First-principles data

formula	system	theory	remark	result
gaseous CoH(NH2)(CO)3	-	ωB97M-V//ωB97X-D3(BJ)	a species has a lower, rearranged form	ground-state spin degeneracy 2S+1 2
gaseous Hf(NEtMe)2⁻	anion of: bis(ethylmethylamido)hafnium	ωB97M-V//ωB97X-D3(BJ)	more diffuse functions might bind the anion more	spin degeneracy of the electronic ground state 2
gaseous SnBrI	name: bromoiodotin	ωB97M-V//ωB97X-D3(BJ)	-	spin degeneracy of the electronic ground state 1
gaseous Fe(dmamp)2	dmamp: 1-dimethylamino-2-methyl-2-propoxo	ωB97M-V//PBE0-D3(BJ)	a ground state's spin is unsure	ground-spin-state multiplicity 5
gaseous VCl3(SMe)	-	ωB97M-V//PBE0-D3(BJ)	-	ground-spin-state multiplicity 2
gaseous CoCp2	name: bis(cyclopentadienyl)cobalt	ωB97M-V//ωB97X-D3(BJ)	a ground state's spin is unsure	spin degeneracy of the electronic ground state 2
gaseous Ir(acac)3	acac: acetylacetonato	ωB97M-V//PBE0-D3(BJ)	-	ground-spin-state multiplicity 1
gaseous ReI3⁺	cation of: rhenium triiodide	ωB97M-V//ωB97X-D3(BJ)	-	spin degeneracy of the electronic ground state 4
gaseous V(OMe)2⁺	cation of: dimethoxovanadium	ωB97M-V//ωB97X-D3(BJ)	-	spin degeneracy of the electronic ground state 3
gaseous Mo(MeCp)⁻	anion of: (methylcyclopentadienyl)molybdenum	ωB97M-V//ωB97X-D3(BJ)	-	spin degeneracy of the electronic ground state 7
gaseous Co(NH2)(chd)⁺	cation of: amido(1,3-cyclohexadiene)cobalt	ωB97M-V//ωB97X-D3(BJ)	a ground state's spin is unsure	spin degeneracy of the electronic ground state 4
gaseous WO2Cl	-	ωB97M-V//PBE0-D3(BJ)	-	spin multiplicity of the most stable electronic state 2
gaseous MoCl3(OEt)	name: trichloro(ethoxo)molybdenum	ωB97M-V//ωB97X-D3(BJ)	-	spin degeneracy of the electronic ground state 3
gaseous IO2⁺	cation of: iodine dioxide	ωB97M-V//ωB97X-D3(BJ)	spin-contaminated	spin degeneracy of the electronic ground state 1
gaseous WBr4	-	ωB97M-V//ωB97X-D3(BJ)	-	ground-state spin degeneracy 2S+1 3
gaseous CI2	-	ωB97M-V//PBE0-D3(BJ)	-	ground-spin-state multiplicity 1